Calculated properties

| compound | case | functional | remark | IR intensity per cell from the dynamic dipole normal to the surface [km/mol] |
|---|---|---|---|---|
| α-cristobalite SiO2(101) with a single-silanol density of 4.9 nm⁻² | band of the bend of OH bonded to Si (mixed with the Si-O stretch of OH bonded to Si; motion of the slab's own bonds; the 2nd highest in wavenumber of 3 such; one mode per cell) at the reacting site after the step Hf-O-H* + ZnEt2 → Hf-O-ZnEt* + C2H6 (earlier: HfCl4 binds at O-H and loses Cl as HCl, then H2O replaces the grafted group's Cl with OH, releasing HCl (three times)), 1.6 nm² supercell | DFT-PBEsol | not checked against measurements; another conformer than in r2SCAN+rVV10; the product may have lower forms | 34 |